Simulation summary

tetragonal Y₂Cu₂Ag (space group P4/mbm), (110)-oriented surface by r2SCAN+rVV10 -> γ_surf 1.4 J/m^2
rhombohedral Lu₁₅Bi₁₆ZrO₄₈ (space group R3) by r²SCAN -> computed band gap 0.0 eV